## BiCl6Li2Na (space group R3)
TASK results
m_e*: 1.92 mₑ